Calculated properties

LDA run on rubidium thallium iodide Rb₂TlI₃ [Immm], (001) biaxial strain, ε∥ = +1.5%, ε⊥ = 0 finished: calculated direct band gap = 3.124 eV
PBEsol run on ordered In₀.₅Ga₀.₂₅Al₀.₂₅Sb₀.₅As₀.₂₅P₀.₂₅ [Cm] (remark: doubtful: the gap is so narrow that the bands may be inverted) finished: electron effective mass = 0.03 m_e